Q: What does DFT (LDA) give for CaSnPbTe3 (Imm2)?
A: The mixing enthalpy with respect to Immm CaPb2Te3 and Immm CaSn2Te3 is 0.497 meV atom⁻¹.